First-principles data

compound	symmetry	functional	largest ratio of the squared effective piezoelectric coefficient e31,f to the absolute permittivity [GPa]	dh [pC/N]	max. piezoelectric shear coefficient d_shear [pC/N]	maximum thickness-shear mode (TSM) coupling k² [%]
orthorhombic YFeO3	Pnma	a symmetry test for piezoelectricity	0.0	0.0	0.0	0.0
TaO5As	P4/n	a symmetry test for piezoelectricity	0.0	0.0	0.0	0.0
gallium molybdenum oxide (Ga2MoO6)	P42/mnm	a symmetry test for piezoelectricity	0.0	0.0	0.0	0.0